{"formula": "Ta5CrMn6", "sg": "Immm", "xc": "MACE-MPA-0 (machine-learned potential)", "shear modulus (Hill average) [GPa]": 107.6, "Young's modulus (Hill average) [GPa]": 281.9, "Poisson's ratio (Hill average)": 0.310, "longitudinal speed of sound in a polycrystal [km/s]": 5.531, "transverse speed of sound in a polycrystal [km/s]": 2.902, "elastic Debye temperature [K]": 401.6}
{"formula": "InV3", "sg": "#63", "case": "in the V3Al lattice", "xc": "PET-OMAD-S (machine-learned potential)", "shear modulus (Hill average) [GPa]": 75.94, "Young's modulus (Hill average) [GPa]": 204.6, "Poisson's ratio (Hill average)": 0.347, "longitudinal speed of sound in a polycrystal [km/s]": 6.272, "transverse speed of sound in a polycrystal [km/s]": 3.034, "elastic Debye temperature [K]": 426.7}
{"formula": "Sc5SnS4", "sg": "I4/m", "xc": "PET-OMat-S (machine-learned potential)", "shear modulus (Hill average) [GPa]": 45.98, "Young's modulus (Hill average) [GPa]": 117.5, "elastic constant C11 [GPa]": 180.5, "elastic constant C12 [GPa]": 54.30, "elastic constant C13 [GPa]": 32.52, "elastic constant C33 [GPa]": 191.8}
{"formula": "AlB2-type YB2", "xc": "PET-OMat-S (machine-learned potential)", "shear modulus (Hill average) [GPa]": 147.3, "Young's modulus (Hill average) [GPa]": 332.8, "elastic constant C11 [GPa]": 333.2, "elastic constant C12 [GPa]": 36.01, "elastic constant C13 [GPa]": 73.59, "elastic constant C33 [GPa]": 315.4}